First-principles data

Formula & Symmetry & System & Theory & ΔH$_{f}$ [eV/atom] \\
\hline
CaPbSn$_{2}$F$_{4}$I$_{4}$ & P4mm, no. 99 & 2 + 2 superlattice & rev-vdW-DF2 & -1.98 \\
In$_{3}$PAsSb & Imm2, no. 44 & - & DFT (r2SCAN) & -0.30 \\